First-principles data

- dangling bond on a Si atom back-bonded to three Si, near the interface between SiO<sub>2</sub> and Si-strained Si<sub>0.75</sub>Ge<sub>0.25</sub>(001), 0.8 Å into the Si0.75Ge0.25 from interface 2, total charge -1, reaction: Si-H → bare Si + H in a nearby bond: HISS (remark: one path at one site in one model; the same calculation in HSE06 missed its lab check) energy of the transition state relative to the neutral passivated site alone and an electron at the conduction edge of Si0.75Ge0.25 2.69 eV
- gaseous AsMe(OtBu), name: (tert-butoxo)(methyl)arsenic: ωB97M-V//ωB97X-D3(BJ) (remark: not checked against measurements) EA_adiab 0.75 eV
- monoclinic hafnia, niobium on the hafnium site next to hydrogen in an interstitial position (Nb<sub>Hf</sub>–H<sub>i</sub>), charge -1, C1 symmetry, atom: the defect's H, with 1 Nb, 3 O and 1 Hf as neighbours: r²SCAN single-atom spring constant k<sub>max</sub> along the stiffest direction with all other atoms clamped 11.4 eV/Å², middle eigenvalue of the on-site force-constant matrix with all other atoms held fixed 5.52 eV/Å², on-site force constant along the softest direction (all other atoms fixed) 3.13 eV/Å², ΔZPE (H − D, harmonic approximation) 70 meV
- hydroxylated α-Al<sub>2</sub>O<sub>3</sub> (0001) facet with bridge-bonded OH at a surface concentration of 15.3/nm², surface O atom (bonded to H and Al, and to Al of the adsorbate; donating an H bond to O; 0.2 Å above the adsorbate-free surface's top heavy atom) beside the adsorbed product of the step O-AlMe2* + O → O-AlMe(CH2)* + OH (earlier: AlMe3 monomer binds at O-H and loses Me as CH4), coverage 0.73 per nm²: HSE06 ΔSCF on r2SCAN+rVV10 geometries (remark: its lab check passed, but had no case like this; the product may have lower forms) O 1s binding energy (referenced to the vacuum level of the adsorbate-free surface, calibrated to one measured line) 536.11 eV, O 1s relative binding energy (substrate line set to zero) 1.96 eV
- the reaction CHCOH* → CCOH* + H* on Ir(100): optB88-vdW//rev-vdW-DF2 (remark: not checked against measurements) reaction energy relative to isolated adsorbed species, without coadsorbate interactions 0.45 eV
- N vacancy close to the GaN(0001)/Al<sub>2</sub>SiO<sub>5</sub> interface, 6.1 Å into the GaN from interface 2, the N face, (000-1), of GaN against Al2SiO5, at a site bonded to 4 Ga: HISS (remark: one site in one model; a metastable level in HSE06; the same calculation in HSE06 missed its lab check) E(+2/+1) − E<sub>V</sub>, with E<sub>V</sub> of GaN 1.20 eV, E(0/-1) − E<sub>V</sub>, with E<sub>V</sub> of GaN 3.71 eV
- gas-phase reaction Zn(C2H5)2 → Zn(C2H5) + C2H5: ωB97M-V//PBE0-D3(BJ) (remark: not checked against measurements) reaction enthalpy at 298 K 275.3 kJ/mol
- the reaction Co(acac)2(g) + 2 SiH3CH3(g) → CoSi2(s) + 8/5 CH2CCCCH2(g) + 4 CO(g) + 49/5 H2(g), acac: acetylacetonate: rev-vdW-DF2 (remark: this method missed its lab check, putting depositions too far uphill) ΔE<sub>el</sub> for the reaction 11.98 eV, ΔG<sub>rxn</sub> (200 °C, each gas at 1 bar) 2.08 eV, ΔG<sub>rxn</sub> (300 °C, each gas at 1 bar) 0.42 eV, ΔG<sub>rxn</sub> (400 °C, each gas at 1 bar) -1.27 eV